DFT results

Within r²SCAN, interstitial Si at the perfect 60° dislocation in Si (Fd-3m) (Burgers vector 1/2⟨110⟩, line along ⟨110⟩, glide plane (111), core structure: glide set, with a 5/7 ring and its core atoms paired along the line, one defect per 15.4 Å of line) is found to have a distance of its best site from the core's centre (charge 0) of 1.4 Å and an excess Voronoi volume of its best site in the clean core (charge 0) of 2.4 %.
Within HISS, the (Al_Si–Zr_Si) defect complex in α-quartz silicon dioxide (P3221) (net spin moment: 2 μB for charge +1, 1 μB for charge 0, metastable defect configuration for charge 0) (remark: it has rearranged away from the named sites; the same atoms are lower as another defect; such values missed their lab check) is found to have a relaxation energy (charge 0, from the geometry of charge +1) of 2.64 eV.
Within ωB97M-V/SMD//B3LYP-D4, the fourth transition state in the aqueous cleavage of the Zr-N bond of Zr(OH)3-NHZr(OH)3 (a cluster model of the oxidised surface of a nitride of Zr) by H2O2 (keeping its O-O bond) (3 further explicit waters, etchant at 1 mol/L, a path on which the metal first binds the new group; at this point: Zr-N breaks and H transfer) is found to have a Zr-N Wiberg bond order (bond to the leaving group) of 0.05, an intrinsic atomic orbital charge on the central Zr of 1.70 e and an intrinsic atomic orbital charge on the leaving N of -0.94 e.
Within DD-PBE0 on HSE06 geometries, C on O's site next to C on O's site in alpha-Al2O3 (R-3c) (charge 0, spin 1, about C1 symmetry, nucleus: C with 1 C at 1.43 Å and 3 Al at 1.97 to 2.05 Å, part of the defect, 1.43 Å from the atom with the most spin) is found to have an isotropic ¹³C hyperfine coupling a of 4.02 MHz, an axial ¹³C hyperfine coupling b (A∥ = a + 2b) of -14.9 MHz and a net spin on the atom (in its Voronoi cell) of 0.601 electrons.
Se-doped Si (Fd-3m, 3.12 at.% substitutional Se, 1.5×10²¹ cm⁻³) (periodic dopants in the neutral charge state, lattice vectors of the r2SCAN-relaxed undoped host, spin-orbit effects omitted) was studied in r²SCAN (remark: not checked against measurements; its carriers are neither clearly free nor bound; the conduction band edge is ill-defined), where its shift on doping of the lowest level into which the conduction band edge splits equals -0.349 eV, its spectral weight of the lowest level into which the conduction band edge splits equals 62 %, its shift on doping of the second-lowest level into which the conduction band edge splits equals 0.227 eV and its spectral weight of the second-lowest level into which the conduction band edge splits equals 33 %.
Within LAK on r²SCAN geometries, a Ga atom (bonded to 4 O; 3.34 Å from the defect) at an O vacancy with two H 3.4 and 5.8 Å away (charge +2; as one H on metal and a hydroxyl; the missing O was bonded to 2 Ga and 1 Zn; the metals nearest to the vacant site are Ga at 1.7 Å, Ga at 2.0 Å, Zn at 2.2 Å, Ga at 3.3 Å and Zn at 3.4 Å) in a-GaZnO (Ga:Zn = 2:1) (remark: such values missed their lab check; a learned potential made the glass; includes a lasting rearrangement of the glass; the sign means little, as η is near 1) is found to have a quadrupole coupling C_Q of ⁷¹Ga of 17.4 MHz.
Within PBEsol + Kubo-Greenwood, randomly placed interstitial C atoms in CoAl (Pm-3m) (2.8 per 100 lattice sites, begun with parallel moments, atoms at rest, averaged over directions, two spin channels in parallel) (remark: not checked against measurements; spin mixing could raise it) is found to have a residual resistivity of 87.0 μΩ cm and a residual resistivity per defect concentration of 31 μΩ cm per % of sites.
In on Co's site in CoSi2 (Fm-3m) was studied in RPBE on r²SCAN geometries (remark: not checked against measurements), where its solution energy (against bulk In and bulk Co) equals 4.03 eV.
RuHF4 + H2 → RuH2F3 + HF (gas-phase protonolysis) was studied in PBE0-D3(BJ)//ωB97X-D3(BJ) (remark: the same calculation in ωB97M-V missed its lab check on activation energies; a lower saddle may exist; one step's saddle wasn't found in DFT), where its transition-state enthalpy at 298 K (relative to the separated reactants, quartet path, step 1 of 2) equals 144.8 kJ/mol.
Within LC-ωPBE-D3(BJ)/SMD//B3LYP-D4, the aqueous cleavage of the Si-B bond of SiH2(OH)-BH3⁻ (a cluster model of boron-doped silicon) by water (helped by H3PO4) (direct mechanism with no adduct intermediate, 3 additional explicit waters, etchant concentration 1 mol/L) (remark: this method missed its lab check) is found to have a Gibbs energy of the reactant complex relative to the separated reactants (25 °C) of 12.8 kJ/mol, a Gibbs energy of the first transition state relative to the separated reactants (H transfer, 25 °C) of 72.7 kJ/mol, a Gibbs energy of the intermediate relative to the separated reactants (with the bond whole, 25 °C) of 16.4 kJ/mol, a Gibbs energy of the second transition state relative to the separated reactants (Si-O forms and Si-B breaks, 25 °C) of 31.5 kJ/mol and a Gibbs energy of the product complex relative to the separated reactants (25 °C) of -56.4 kJ/mol.
Within PBE0-D3(BJ), the gas-phase reaction SiH2(NEt2)2 + HF → SiH2F(NEt2) + HNEt2 is found to have a magnitude of the transition state's imaginary frequency of 321 cm-1.
Within PBEsol ΔSCF on r²SCAN+rVV10 geometries, a C atom (in C6H6N; bonded to H and 2 C, and to 2 W of the surface) of the adsorbed product of the step aniline → NHPh* + H* (aniline dissociates at a bond to H) on bare W(110) (coverage 0.88 per nm²) (remark: not checked against measurements; the product may have lower forms) is found to have a core-level C 1s binding-energy shift (relative to C bonded to H and 2 C in gaseous aniline, C-C 1.39 to 1.40 Å, after adding the adsorbate-free surface's work function) of -0.44 eV.
Within r²SCAN, a Zn atom (bonded to 4 O; 3.26 Å from the defect) at interstitial H (charge -1; as H on metal; nearest metals Zn at 1.6 Å, In at 1.9 Å, Zn at 2.2 Å, Zn at 3.1 Å and In at 3.2 Å) in a-InZnO (In:Zn = 1:5) (remark: such values missed their lab check; a learned potential made the glass; usually not the lowest form at this charge; includes a lasting rearrangement of the glass) is found to have a quadrupole coupling C_Q of ⁶⁷Zn of -19.8 MHz and a field-gradient asymmetry η of 0.46.
Within r²SCAN ΔSCF, a vacancy of Zn in zinc-blende ZnS (F-43m) (charge -2, atom: S with 3 Zn at 2.26 Å, 2.2 Å from the defect) (remark: such values missed their lab check, which had only other elements) is found to have a core-level S 2p binding-energy shift (relative to the perfect crystal) of -1.61 eV, an initial-state part of the S 2p shift (relative to the perfect crystal) of -1.65 eV and a final-state (screening) part of the S 2p shift (relative to the perfect crystal) of 0.04 eV.
Within rev-vdW-DF2, an ordered monolayer of the alcohol C12H26O (R-OH → RO* + ½ H2, R = dodecyl) on adsorbate-free Pt(111) surface (packing density 4.28 molecules/nm², 2 per supercell) (remark: not checked against measurements) is found to have a reaction energy per molecule (from the uncoated surface and the gas, negative if favourable) of -0.54 eV, a reaction energy per area (from the uncoated surface and the gas, negative if favourable) of -2.3 eV/nm² and a work function of the uncoated surface of 5.99 eV.
interstitial H in amorphous Sn-Zn oxide (Sn:Zn = 1:2) (charge -1, as a hydroxyl whose O is bonded to Zn at 2.04 Å, Sn at 2.14 Å, Zn at 2.20 Å, with the next O 1.66 Å from H) was studied in r²SCAN (remark: a learned potential made the glass; this method's wavenumbers just missed their lab check), where its harmonic O-H stretch wavenumber equals 3154 cm-1, its O-H bond length equals 0.996 Å and its Bader charge of H equals 0.63 e.
Within r²SCAN+rVV10 + SOC, Si on Sn's site in free-standing monolayer SnS (puckered) (remark: the same atoms are lower as another defect; one charge is never the lowest in HSE06 (negative U); such values missed their lab check) is found to have a transition level above valence band (0/-1) of 2.14 eV, a transition level below conduction band (0/-1) of -0.36 eV and a transition level relative to the vacuum level (0/-1) of -2.82 eV.
N_O with added F near the a-SiO2/a-InGaZnO4 interface (6.5 angstroms inside the InGaZnO4 (amorphous) from interface 1) was studied in HSE06 (remark: one site in one model; the glass itself may hold the carrier; includes a wider rearrangement of the stack; an unsure charge correction; its depth differs with its charge; this method missed its lab check), where its transition level above valence band of amorphous InGaZnO4 (+3/-2) equals 2.28 eV.
Within r²SCAN+rVV10, ZrCp(NMe2)3 adsorbed on bare Si0.5Ge0.5(100), with buckled dimers (p(2×2)) (coverage 0.82 per nm², intact) (remark: this method missed its lab check; partly dissociated, with a bond stretched by over 18%; one random arrangement of the alloy) is found to have an adsorption energy (negative if bound) of -3.32 eV.
Within LAK with a full core hole on r²SCAN geometries, an O atom (neighbours Ga at 1.93 Å (which has 5 O), In at 2.11 Å (6 O), In at 2.27 Å (6 O)) in a-In–Ga–Zn–O with cation ratio In:Ga:Zn = 1:4:1 (defect-free, melt-quenched sample 2, broadened by 1 eV, energy scale aligned to the experimental peak of ZnO) (remark: not checked against measurements; a learned potential made the glass) is found to have a peak cross-section of the O K-edge absorption (1st of 5 peaks) of 0.89 Mb, a peak cross-section of the O K-edge absorption (2nd of 5 peaks) of 0.83 Mb, a peak cross-section of the O K-edge absorption (3rd of 5 peaks) of 0.71 Mb, a peak cross-section of the O K-edge absorption (4th of 5 peaks) of 0.47 Mb and a peak cross-section of the O K-edge absorption (5th of 5 peaks) of 0.43 Mb.
the gas-phase reaction Ru(acac)2(CO) + C6H5OH → RuH(OC6H5)(acac)2(CO) (second reactant: a molecular model of a phenolic hydroxyl; surface modeled: an oxidised carbon mask, or a resist; acac: acetylacetonate) was studied in ωB97M-V//ωB97X-D3(BJ) (remark: not checked against measurements; a species has a lower, rearranged form; the path may end in a higher isomer of the product; a species is a high-lying triplet, not what would really form), where its reaction enthalpy at 298 K equals 179.5 kJ/mol, its Gibbs energy of reaction at 100 °C and 1 bar equals 236.3 kJ/mol, its Gibbs energy of reaction at 200 °C and 1 bar equals 252.9 kJ/mol, its Gibbs energy of reaction at 300 °C and 1 bar equals 269.3 kJ/mol and its Gibbs energy of reaction at 400 °C and 1 bar equals 285.7 kJ/mol.
monoclinic (P21/c) ZrO2 with La on 9.38% of the cation sites and V on 9.38% of the cation sites (stress-free, one quasi-random Zr26La3V3O64 cell) was studied in r²SCAN+rVV10, where its effective coordination number of O equals 2.9 and its mean bond length of O equals 2.088 Å.
A surface Ga atom (bonded to 3 N, and to N of the adsorbate; 0.1 Å below the adsorbate-free surface's top heavy atom) beside intact adsorbed HNMe2 on bare GaN(10-10) surface (surface coverage 1.01 nm⁻²) was studied in HSE06 ΔSCF on r²SCAN+rVV10 geometries (remark: its lab check passed, but had no case like this; its calibration, in a metal, may not carry over), where its core-level Ga 2p3/2 binding energy (from the vacuum level of the adsorbate-free surface, calibrated to one measured line) equals 1121.78 eV.
Within PBEsol, polar orthorhombic (Pca21) ZrO2 with La on 6.25% of the cation sites and Ta on 6.25% of the cation sites ((001) film at +2% biaxial strain, one quasi-random Zr28La2Ta2O64 cell, lowest unconstrained path found for polarization reversal in 32 formula units) (remark: not checked against measurements; the path passes a structure below both polar states; its saddle is one of uniform reversal) is found to have a switching barrier of 7.8 meV per formula unit.
SiH4 adsorbed on Co/Si-terminated CoSi(100) precovered with 2.6 acac per nm² (1.56 nm² cell, acac: acetylacetonate) was studied in r²SCAN+rVV10//rev-vdW-DF2 (remark: the same calculation in rev-vdW-DF2 missed its lab check on clean surfaces; it may split as it lands; the slab's lower magnetic state isn't used; the clean surface's cell may differ in width), where its change in adsorption energy from the clean surface (positive if weaker) equals 0.42 eV.
Within r²SCAN, an O atom (neighbours In at 2.16 Å (which has 5 O), In at 2.21 Å (5 O), In at 2.32 Å (5 O), Zn at 2.48 Å (5 O); 1.65 Å from the defect) at an O vacancy (charge +2; the missing O was bonded to 3 In and 1 Zn; nearest metals In at 2.0 Å, Zn at 2.3 Å, In at 2.4 Å, In at 2.7 Å and In at 3.5 Å) in a-InZnO (In:Zn = 1:3) (remark: such values missed their lab check; a learned potential made the glass; includes a lasting rearrangement of the glass) is found to have a quadrupole coupling C_Q of ¹⁷O of -2.32 MHz and a field-gradient asymmetry η of 0.22.
Zr–O bond cleavage in Zr(OH)3-OZr(OH)3 (a cluster model of ZrO2) by H3PO4 in aqueous solution (3 extra explicit H2O, [etchant] = 1 M, incoming ligand coordinates to the metal first) was studied in ωB97M-V/SMD//B3LYP-D4 (remark: this method missed its lab check; includes the metal's uptake of water; the metal may hold too few waters; forms with a further bridge, which can be much lower, were left out), where its electronic energy of the second transition state relative to the separated reactants (H transfer) equals -198.7 kJ/mol and its electronic energy of the third transition state relative to the separated reactants (Zr-O breaks) equals -168.2 kJ/mol.
the reaction MoH2Cp2* → MoH2(cyclo[CCHCHCHCH])(Cp)* + H* on Mo(321) precovered with 10.8 NH per nm² (supercell area of 1.67 nm²) was studied in RPBE//rev-vdW-DF2 (remark: it binds differently on the clean surface), where its energy of the transition state less that on the clean surface, both relative to the gas equals 4.57 eV.
Within HSE06, N on O's site next to interstitial H in bixbyite In2O3 (Ia-3) (net spin 1 μB at charge +3 and 0 μB at charge +2, in a metastable form at charge +2) (remark: it has rearranged away from the named sites; one charge is never the lowest (negative U); the pair isn't bound at some charges) is found to have a transition level above valence band (+3/+2) of 1.31 eV and a transition level below conduction band (+3/+2) of 1.30 eV.
Within r²SCAN, wurtzite-structure ZnO with 8.33% of its cation sites occupied by Be ((0001) layer under equibiaxial strain of -1%, one Zn44Be4O48 special quasi-random cell, domain-wall-free polarity inversion through the h-BN-like layered structure) (remark: the same calculation in r2SCAN+rVV10 missed its lab check; real films switch at far lower fields) is found to have an intrinsic coercive field from the path's steepest slope (forward) of 34.4 MV/cm and an intrinsic coercive field from the path's steepest slope (backward) of 35.0 MV/cm.
Within r²SCAN+rVV10, a surface O atom (bonded to 2 H and Hf; donating an H bond to O; 0.1 Å above the adsorbate-free surface's top heavy atom) beside intact adsorbed SnCl4 on hydroxylated monoclinic HfO2 (-111) facet with 2.3 terminal OH and 2.3 μ-OH groups per nm² (surface coverage 0.76 nm⁻²) (remark: a bond of the surface opens) is found to have a shortest bond length O-H of 0.97 Å, a longest bond length O-H of 0.99 Å, a bond length O-Hf of 2.26 Å and a hydrogen-bond length from H to its acceptor (donated to O) of 1.72 Å.
Within HSE06, Ru on Ge's site in Ge4Se3S (P-1) (an ordered alloy, on the 2i site with 1 S + 2 Se neighbours at a mean 2.53 Å) (remark: a charge may not be stable) is found to have a lowest stable charge of -2 e.